Simulation summary

According to r²SCAN, FeNiPt8 in P2/m has a FePt$_4$–NiPt$_4$ mixing energy (R$\bar{3}$m endmembers as reference) of -14.78 meV/atom, a ν (Hill average) of 0.363, a longitudinal wave speed c$_L$ in a polycrystal of 4.300 km s⁻¹, a transverse elastic wave velocity in the polycrystal of 1.996 km s⁻¹ and a Debye temperature (elastic) of 273.3 K.